Simulation summary

formula; space group; system; theory; remark; result
ScAlN2(110) [Pmc2_1] [wurtzite (10-10)]/AlSb(110) [F-43m]; -; -; r²SCAN+rVV10; -; "work of separation 1.12 J/m²; shortest distance across 1.89 Å; interface dipole -2.09 eV"
AlAs(110) contacted by TiAl; -; -; r²SCAN with HSE06 band edges; "this method failed a lab check: a barrier's change between two contacts on one III–V crystal; this method failed a lab check: a barrier's change between two nitrides or other such compounds on Si or Ge"; "electron barrier 0.572 eV; hole barrier 1.42 eV"
MgZrO3; R3c; (01-15) surface; r2SCAN meta-GGA; -; surface energy 1.78 J/m2
InSe(0001) [P6_3/mmc] covered by BeO(10-10) [P6_3mc]; -; -; r²SCAN+rVV10 with HSE06 band edges; -; "valence offset (film less substrate) -2.86 eV; conduction offset (film less substrate) 5.62 eV"
Fm-3m LiF(100) on Fm-3m KBr(100); -; -; r²SCAN+rVV10 with HSE06 band edges; -; "valence offset (film less substrate) -2.75 eV; conduction offset (film less substrate) 3.58 eV"
Fm-3m ScS(100) on Pnma Sb2Se3(100); -; -; r²SCAN+rVV10; this method failed a lab check: work of separation; work of separation 0.725 J/m²
Rh2Ge on Ge(111); -; -; r²SCAN with HSE06 band edges; -; "electron barrier 0.654 eV; hole barrier -0.00133 eV"
GeTe(11-20) [R3m]/WSe2(0001) [P6_3/mmc]; -; -; r²SCAN+rVV10; -; "work of separation 0.286 J/m²; shortest distance across 3.58 Å; interface dipole 0.0223 eV"
Ni(100) [Fm-3m]/ZnSe(100) [F-43m]; -; -; r²SCAN+rVV10; -; "shortest distance across 2.29 Å; interface dipole -1.46 eV"
In(101) [I4/mmm]/Zr5Si3(10-10) [P6_3/mcm]; -; -; r²SCAN+rVV10; -; "work of separation 2.72 J/m²; shortest distance across 2.66 Å; contact potential 0.403 eV"
I4/mmm ZrAl3(101) on P-4m2 AlInP2(112) [zincblende (110)], fit 3; -; -; r²SCAN+rVV10; -; "shortest distance across 2.47 Å; interface dipole -0.422 eV"
P4/nmm BaHCl(001) on F-43m ZnTe(100); -; -; r²SCAN+rVV10; -; "work of separation 0.450 J/m²; shortest distance across 2.58 Å; interface dipole -0.426 eV"
Ga2AsP(001) contacted by MoSi2; -; -; r²SCAN with HSE06 band edges; "this method failed a lab check: a barrier's change between two contacts on one III–V crystal; this method failed a lab check: a barrier's change between two nitrides or other such compounds on Si or Ge"; "electron barrier 1.13 eV; hole barrier 0.674 eV"
SrS(100) [Fm-3m]/CaO(100) [Fm-3m]; -; -; r²SCAN+rVV10; -; "work of separation 0.456 J/m²; shortest distance across 2.69 Å; interface dipole 0.485 eV"
interface of Zn0.6875Cd0.3125Se with Zn0.5Mg0.5S, coherently strained to (001)-oriented GaAs; -; -; HSE06 + SOC; -; "electron barrier from the first layer into the second 0.701 eV; hole barrier from the first layer into the second 1.11 eV; calculated first layer's gap 1.89 eV; calculated second layer's gap 3.70 eV"
Cu2ZnSnSe4(100) [I-4] covered by PbZrO3(001) [Pbam]; -; -; r²SCAN+rVV10 with HSE06 band edges; -; "valence offset (film less substrate) -0.934 eV; conduction offset (film less substrate) 1.84 eV"